ZnCoSnF6 (P312) was studied in r2SCAN+U, where its electron density-of-states effective mass equals 10 m₀, its conduction-band effective DOS at 300 K equals 8.4e+20 cm⁻³, its gap to the next-higher conduction band in the same spin channel equals 0.32 eV, its effective mass (holes) equals 1.6 m₀, its hole DOS effective mass equals 2.3 m₀ and its valence band effective density of states N_v at 300 K equals 8.8e+19 cm⁻³. Li5Mn3O8 (P1) was studied in r2SCAN+U, where its electron density-of-states effective mass equals 4.8 m₀, its conduction-band effective DOS at 300 K equals 2.6e+20 cm⁻³, its gap to the next-higher conduction band in the same spin channel equals 0.14 eV, its effective mass (holes) equals 2.6 m₀, its hole DOS effective mass equals 3.7 m₀ and its valence band effective density of states N_v at 300 K equals 1.8e+20 cm⁻³. Within r²SCAN, Eu4CmO(BO3)3 (Cm) is found to have an electron density-of-states effective mass of 0.60 m₀, a conduction-band effective DOS at 300 K of 1.2e+19 cm⁻³, a gap to the next-higher conduction band in the same spin channel of 0.48 eV, an energy of the opposite-spin conduction band minimum above the CBM of 0.18 eV, a hole DOS effective mass of 20 m₀ and a valence band effective density of states N_v at 300 K of 2.2e+21 cm⁻³. K4IBr2Cl (Imma) was studied in r2SCAN+rVV10, where its electron density-of-states effective mass equals 0.39 m₀, its conduction-band effective DOS at 300 K equals 6.1e+18 cm⁻³, its energy offset of the second conduction band from the first equals 0.96 eV, its effective mass (holes) equals 2.4 m₀, its hole DOS effective mass equals 4.1 m₀ and its valence band effective density of states N_v at 300 K equals 2.1e+20 cm⁻³. Within r²SCAN, TiTcCoGe (F-43m) is found to have an electron density-of-states effective mass of 4.8 m₀, a conduction-band effective DOS at 300 K of 2.6e+20 cm⁻³, an energy offset of the second conduction band from the first of 0.00 eV, an effective mass (holes) of 0.24 m₀, a hole DOS effective mass of 0.56 m₀ and a valence band effective density of states N_v at 300 K of 1.1e+19 cm⁻³. K4TlBr5 (Immm) was studied in r2SCAN+rVV10, where its electron density-of-states effective mass equals 1.7 m₀, its conduction-band effective DOS at 300 K equals 5.8e+19 cm⁻³, its energy offset of the second conduction band from the first equals 0.04 eV, its effective mass (holes) equals 0.94 m₀, its hole DOS effective mass equals 4.7 m₀ and its valence band effective density of states N_v at 300 K equals 2.5e+20 cm⁻³. Pd3V2S8 (P-3m1) was studied in r2SCAN+rVV10, where its electron density-of-states effective mass equals 1.6 m₀, its conduction-band effective DOS at 300 K equals 5.3e+19 cm⁻³, its energy offset of the second conduction band from the first equals 0.27 eV, its effective mass (holes) equals 1.4 m₀, its hole DOS effective mass equals 3.4 m₀ and its valence band effective density of states N_v at 300 K equals 1.6e+20 cm⁻³. V2F7 (C2/c) was studied in r2SCAN+U, where its electron density-of-states effective mass equals 26 m₀, its conduction-band effective DOS at 300 K equals 3.4e+21 cm⁻³, its gap to the next-higher conduction band in the same spin channel equals 0.02 eV, its effective mass (holes) equals 27 m₀, its hole DOS effective mass equals 28 m₀ and its valence band effective density of states N_v at 300 K equals 3.6e+21 cm⁻³.